DFT results

Within HSE06 hybrid DFT, substitutional silver on the zinc site adjacent to substitutional nitrogen on the oxygen site in O1 Zn1 (charge +3, spin 1/2, about Cs symmetry, nucleus: Zn with 3 O at 1.89 to 1.90 Å, 2.55 Å from the atom with the most spin) is found to have a quadrupole coupling eQVzz/h of ⁶⁷Zn of 63.5 MHz, a field-gradient asymmetry η of 0.03, a net spin on the atom (in its Voronoi cell) of 0.004 electrons, a net s spin on the atom (in its PAW sphere) of -0.001 electrons and a net d spin on the atom (in its PAW sphere) of 0.002 electrons.